{"formula": "CO adsorbed on Ni/Si-terminated NiSi(111)", "xc": "detailed balance with unit sticking on RPBE//rev-vdW-DF2", "remark": "the same calculation in rev-vdW-DF2 missed its lab check on binding energies", "log10 of the desorption rate constant in s⁻¹ (200 °C)": 9.4, "log10 of the desorption rate constant in s⁻¹ (300 °C)": 10.5, "log10 of the desorption rate constant in s⁻¹ (400 °C)": 11.2}
{"formula": "SiCl₂F₂(ads) on PtSi(011) (b < a < c setting) with outermost Si layer", "xc": "detailed balance with unit sticking on rev-vdW-DF2", "remark": "this method missed its lab check on binding energies", "log10 of the desorption rate constant in s⁻¹ (200 °C)": 13.2, "log10 of the desorption rate constant in s⁻¹ (300 °C)": 13.6, "log10 of the desorption rate constant in s⁻¹ (400 °C)": 13.8}
{"formula": "SiBr2 adsorbed on Si-terminated Mo5Si3(110)", "xc": "detailed balance with unit sticking on r2SCAN+rVV10//rev-vdW-DF2", "remark": "the same calculation in rev-vdW-DF2 missed its lab check on binding energies", "log10 of the desorption rate constant in s⁻¹ (200 °C)": -13.4, "log10 of the desorption rate constant in s⁻¹ (300 °C)": -8.2, "log10 of the desorption rate constant in s⁻¹ (400 °C)": -4.5}
{"formula": "SiCl3OH adsorbed on Si-terminated Mo3Si(110)", "xc": "detailed balance with unit sticking on r2SCAN+rVV10//rev-vdW-DF2", "remark": "the same calculation in rev-vdW-DF2 missed its lab check on binding energies", "log10 of the desorption rate constant in s⁻¹ (200 °C)": 10.7, "log10 of the desorption rate constant in s⁻¹ (300 °C)": 11.7, "log10 of the desorption rate constant in s⁻¹ (400 °C)": 12.4}
{"formula": "HCN adsorbate on the Al/Co-terminated CoAl(110) facet", "xc": "detailed balance with unit sticking on optB88-vdW//rev-vdW-DF2", "remark": "the same calculation in rev-vdW-DF2 missed its lab check on binding energies", "log10 of the desorption rate constant in s⁻¹ (200 °C)": -5.5, "log10 of the desorption rate constant in s⁻¹ (300 °C)": -1.6, "log10 of the desorption rate constant in s⁻¹ (400 °C)": 1.2}
{"formula": "CO adsorbate on the Al/Rh-terminated RhAl(110) facet", "xc": "detailed balance with unit sticking on optB88-vdW//rev-vdW-DF2", "remark": "the same calculation in rev-vdW-DF2 missed its lab check on binding energies", "log10 of the desorption rate constant in s⁻¹ (200 °C)": -2.9, "log10 of the desorption rate constant in s⁻¹ (300 °C)": 0.3, "log10 of the desorption rate constant in s⁻¹ (400 °C)": 2.5}
{"formula": "PF₃ adsorbate on Ni-terminated δ-Ni₂Si(100) (lattice axes b < a < c)", "xc": "detailed balance with unit sticking on r2SCAN+rVV10//rev-vdW-DF2", "remark": "the same calculation in rev-vdW-DF2 missed its lab check on binding energies", "log10 of the desorption rate constant in s⁻¹ (200 °C)": -3.6, "log10 of the desorption rate constant in s⁻¹ (300 °C)": -0.2, "log10 of the desorption rate constant in s⁻¹ (400 °C)": 2.2}
{"formula": "CH₃Cl adsorbate on a Si/Ti-terminated (131) slab of C54-type TiSi₂ (bulk axes a < b < c)", "xc": "detailed balance with unit sticking on rev-vdW-DF2", "remark": "this method missed its lab check on binding energies", "log10 of the desorption rate constant in s⁻¹ (200 °C)": 5.9, "log10 of the desorption rate constant in s⁻¹ (300 °C)": 7.5, "log10 of the desorption rate constant in s⁻¹ (400 °C)": 8.5}
{"formula": "adsorbed acacH on Pt(111)", "case": "Hacac: acetylacetone (enol)", "xc": "detailed balance with unit sticking on r2SCAN+rVV10//rev-vdW-DF2", "remark": "the same calculation in rev-vdW-DF2 missed its lab check on binding energies", "log10 of the desorption rate constant in s⁻¹ (200 °C)": 2.0, "log10 of the desorption rate constant in s⁻¹ (300 °C)": 5.0, "log10 of the desorption rate constant in s⁻¹ (400 °C)": 7.0}
{"formula": "AlHBr2 adsorbed on Al-terminated Al3Ta(110)", "xc": "detailed balance with unit sticking on RPBE//rev-vdW-DF2", "remark": "the same calculation in rev-vdW-DF2 missed its lab check on binding energies", "log10 of the desorption rate constant in s⁻¹ (200 °C)": 1.0, "log10 of the desorption rate constant in s⁻¹ (300 °C)": 3.8, "log10 of the desorption rate constant in s⁻¹ (400 °C)": 5.7}
{"formula": "SiH3F adsorbed on Si-terminated MnP-type RhSi(011) (axes b < a < c)", "xc": "detailed balance with unit sticking on r2SCAN+rVV10//rev-vdW-DF2", "remark": "the same calculation in rev-vdW-DF2 missed its lab check on binding energies; some starts fell apart, so it may be short-lived", "log10 of the desorption rate constant in s⁻¹ (200 °C)": 7.4, "log10 of the desorption rate constant in s⁻¹ (300 °C)": 9.0, "log10 of the desorption rate constant in s⁻¹ (400 °C)": 10.0}
{"formula": "cyclo[CH2CH2CH2CHCH] adsorbed on Mo/Si-terminated tetragonal MoSi2(110)", "xc": "detailed balance with unit sticking on rev-vdW-DF2", "remark": "this method missed its lab check on binding energies", "log10 of the desorption rate constant in s⁻¹ (200 °C)": 5.8, "log10 of the desorption rate constant in s⁻¹ (300 °C)": 8.0, "log10 of the desorption rate constant in s⁻¹ (400 °C)": 9.5}
{"formula": "BF₃ on Ru(0001)", "xc": "detailed balance with unit sticking on r2SCAN+rVV10//rev-vdW-DF2", "remark": "the same calculation in rev-vdW-DF2 missed its lab check on binding energies", "log10 of the desorption rate constant in s⁻¹ (200 °C)": 11.6, "log10 of the desorption rate constant in s⁻¹ (300 °C)": 12.0, "log10 of the desorption rate constant in s⁻¹ (400 °C)": 12.2}
{"formula": "SiBr₃CH₃ on Mo(110)", "xc": "detailed balance with unit sticking on optB88-vdW//rev-vdW-DF2", "remark": "the same calculation in rev-vdW-DF2 missed its lab check on binding energies", "log10 of the desorption rate constant in s⁻¹ (200 °C)": 5.8, "log10 of the desorption rate constant in s⁻¹ (300 °C)": 7.6, "log10 of the desorption rate constant in s⁻¹ (400 °C)": 8.8}
{"formula": "Zn(C2H5)F adsorbed on Ir(111)", "xc": "detailed balance with unit sticking on rev-vdW-DF2", "remark": "this method missed its lab check on binding energies; some starts fell apart, so it may be short-lived", "log10 of the desorption rate constant in s⁻¹ (200 °C)": 2.3, "log10 of the desorption rate constant in s⁻¹ (300 °C)": 4.6, "log10 of the desorption rate constant in s⁻¹ (400 °C)": 6.2}
{"formula": "1,3-c-C6H8 adsorbate on Rh(111)", "case": "chd: 1,3-cyclohexadiene", "xc": "detailed balance with unit sticking on rev-vdW-DF2", "remark": "this method missed its lab check on binding energies", "log10 of the desorption rate constant in s⁻¹ (200 °C)": -7.2, "log10 of the desorption rate constant in s⁻¹ (300 °C)": -2.7, "log10 of the desorption rate constant in s⁻¹ (400 °C)": 0.3}
{"formula": "(CH₃)₃CNH₂ adsorbate on the N/Ti-terminated TiN(100) facet", "xc": "detailed balance with unit sticking on r2SCAN+rVV10//rev-vdW-DF2", "remark": "the same calculation in rev-vdW-DF2 missed its lab check on binding energies", "log10 of the desorption rate constant in s⁻¹ (200 °C)": 5.1, "log10 of the desorption rate constant in s⁻¹ (300 °C)": 7.2, "log10 of the desorption rate constant in s⁻¹ (400 °C)": 8.6}
{"formula": "BCl3 adsorbed on Co(0001)", "xc": "detailed balance with unit sticking on r2SCAN+rVV10//rev-vdW-DF2", "remark": "the same calculation in rev-vdW-DF2 missed its lab check on binding energies", "log10 of the desorption rate constant in s⁻¹ (200 °C)": 0.6, "log10 of the desorption rate constant in s⁻¹ (300 °C)": 3.2, "log10 of the desorption rate constant in s⁻¹ (400 °C)": 5.1}
{"formula": "AlH₂Cl adsorbed at the Al-terminated γ-TiAl(110) surface", "xc": "detailed balance with unit sticking on optB88-vdW//rev-vdW-DF2", "remark": "the same calculation in rev-vdW-DF2 missed its lab check on binding energies; a bond is so stretched that an adsorbate may be little more than its pieces", "log10 of the desorption rate constant in s⁻¹ (200 °C)": -3.9, "log10 of the desorption rate constant in s⁻¹ (300 °C)": -0.3, "log10 of the desorption rate constant in s⁻¹ (400 °C)": 2.2}
{"formula": "CH4 adsorbed on Al-terminated Al3Ti(110)", "xc": "detailed balance with unit sticking on r2SCAN+rVV10//rev-vdW-DF2", "remark": "the same calculation in rev-vdW-DF2 missed its lab check on binding energies", "log10 of the desorption rate constant in s⁻¹ (200 °C)": 11.5, "log10 of the desorption rate constant in s⁻¹ (300 °C)": 11.6, "log10 of the desorption rate constant in s⁻¹ (400 °C)": 11.6}
{"formula": "AlH(N(CH₃)₂)2 on the Al/Ni-terminated NiAl(110) surface", "xc": "detailed balance with unit sticking on rev-vdW-DF2", "remark": "this method missed its lab check on binding energies", "log10 of the desorption rate constant in s⁻¹ (200 °C)": -8.1, "log10 of the desorption rate constant in s⁻¹ (300 °C)": -3.3, "log10 of the desorption rate constant in s⁻¹ (400 °C)": 0.0}
{"formula": "Cu(P(CH3)3)(acac) adsorbed on Al-terminated θ-CuAl2(001)", "case": "acac: acetylacetonate", "xc": "detailed balance with unit sticking on optB88-vdW//rev-vdW-DF2", "remark": "the same calculation in rev-vdW-DF2 missed its lab check on binding energies; a bond is so stretched that an adsorbate may be little more than its pieces", "log10 of the desorption rate constant in s⁻¹ (200 °C)": -21.6, "log10 of the desorption rate constant in s⁻¹ (300 °C)": -14.3, "log10 of the desorption rate constant in s⁻¹ (400 °C)": -9.2}
{"formula": "IrAl(110) slab with Al/Ir termination carrying adsorbed Al(acac)Cl₂", "case": "acac: acetylacetonate", "xc": "detailed balance with unit sticking on rev-vdW-DF2", "remark": "this method missed its lab check on binding energies; some starts fell apart, so it may be short-lived", "log10 of the desorption rate constant in s⁻¹ (200 °C)": 1.9, "log10 of the desorption rate constant in s⁻¹ (300 °C)": 5.2, "log10 of the desorption rate constant in s⁻¹ (400 °C)": 7.5}
{"formula": "atomic Cl adsorbed on Sc/Si-terminated ScSi(010) (axes c < a < b)", "xc": "detailed balance with unit sticking on RPBE//rev-vdW-DF2", "remark": "the same calculation in rev-vdW-DF2 missed its lab check on binding energies; the program warned about an electronic state", "log10 of the desorption rate constant in s⁻¹ (200 °C)": -33.0, "log10 of the desorption rate constant in s⁻¹ (300 °C)": -24.8, "log10 of the desorption rate constant in s⁻¹ (400 °C)": -19.0}